a-SiO₂ with one OH per six Si and one extra Ru atom, for q = 0, averaged over cells with only the lowest-energy site of each counted by HSE06 on r²SCAN geometries (remark: not checked against measurements; the glass is a bond-switching model) → E_sol vs. isolated Ru atom -1.55 eV
α-cristobalite SiO₂(101) slab bearing 4.9 single silanols (≡Si-OH) per square nanometer of surface, band of the antisymmetric C-H stretch of CH2 bonded to C and N (mixed with the symmetric C-H stretch of CH3 bonded to C; the higher in wavenumber of 2 such; one mode per cell) at the reacting site after the step O-H* + Hf(NEtMe)4 → O-Hf(NEtMe)3* + HNEtMe, in-plane cell area of 1.6 nm² by r²SCAN+rVV10 (remark: such values missed their lab check in r2SCAN+rVV10; the product may have lower forms) → ω_harm 3016 cm-1, anharmonic wavenumber estimated from a Morse potential 2884 cm-1
TeO₂(OH)₄²⁻ (aq), octahedral coordination, spin singlet by B3LYP-D4/C-PCM with no outer waters → largest harmonic wavenumber 3759 cm-1
gas-phase elimination of an atomic oxygen anion from SbO₂(OH)⁻ to leave SbO(OH) by ωB97M-V//ωB97X-D3(BJ) (remark: not checked against measurements) → dissociation energy at 0 K 3.63 eV
gaseous InS, name: indium monosulfide by ωB97X-D3(BJ) → Hirshfeld charge of the indium atom 0.40 e, Hirshfeld charge of the sulfur atom -0.40 e, In Hirshfeld spin population 0.49, S Hirshfeld spin population 0.51
amorphous In-Ga-Zn oxide (In:Ga:Zn = 1:1:4), In atom (bonded to 6 O at 2.09 to 2.41 Å), defect-free, quenched sample 2 by r2SCAN (remark: such values missed their lab check, which had only other elements; a learned potential made the glass) → C_Q (e²qQ/h) of ¹¹⁵In -114 MHz, η (EFG) 0.80
L12 TaRh3 [Pm-3m], r2SCAN structure by LAK + Boltzmann transport with a constant mean free path (remark: the same calculation in r2SCAN missed its lab check) → effective carrier density derived from the magnitude of the averaged Hall coefficient at 295 K 6.09 ×10²² cm⁻³, ratio of Hall mobility to mean free path (in nm) at 295 K 1.00 cm² V⁻¹ s⁻¹
rhombohedral Pb₂ZrTiO₆ [R3m, #160], tantalum in an interstitial position (Taᵢ) by r2SCAN (remark: the spin is unsure; a lower state may be missing; the guest may have taken a host atom's site; this charge state isn't settled) → local magnetic moment on the Ta atom in charge state +4, within its PAW sphere 0.00 Bohr magnetons
gaseous BH2Ph, name: phenylborane by binary-encounter-Bethe (BEB) theory on Hartree-Fock orbitals with an ωB97M-V threshold (remark: not checked against measurements) → total electron ionization cross section at 10 eV 0.189 Å², total electron ionization cross section at 12 eV 0.877 Å², total electron ionization cross section at 15 eV 2.30 Å², total electron ionization cross section at 20 eV 5.36 Å², total electron ionization cross section at 30 eV 10.1 Å², total electron ionization cross section at 50 eV 14.0 Å²
freestanding (011)-oriented ZrO₂ thin film 8 cation layers thick, cut from the ferroelectric orthorhombic Pca2_1 phase, polar c axis, coverage of 1 HCl per 38 Å² on each face by r²SCAN+rVV10 (remark: not checked against measurements; includes the effect of the field from its faces' net charge; it may have no barrier to the lower form; only metastable) → half the slab's total excess 2D stress along the 5.27 Å lattice vector (tensile positive) -0.92 N/m, excess in-plane normal force per unit width per face perpendicular to the 5.27 Å cell edge (positive in tension) 0.28 N/m, unsigned excess shear stress τ per film face along the cell's 5.27 Å side 0.08 N/m
β-Si₃N₄, nitrogen-site carbon paired with oxygen in an interstitial position (C(N)–Oᵢ), lowest-energy configuration for each charge state by r2SCAN (remark: its two charges lie on unlike sites or axes; not checked against measurements) → (0/1+) donor level above the valence band 0.58 eV, shift per unit pressure of the (+1/0) defect level measured from the valence band edge, ET − EV -49 meV/GPa, shift per unit pressure of the (+1/0) trap depth measured from the conduction band edge, EC − ET 64 meV/GPa
gas-phase reaction FeCpEt(CO)2 → FeCpEt(CO) + CO by CCSD(T)//PBE0-D3(BJ) (remark: a ground state's spin is unsure; a large T1 diagnostic) → bond dissociation enthalpy, ΔH_298 124.4 kJ/mol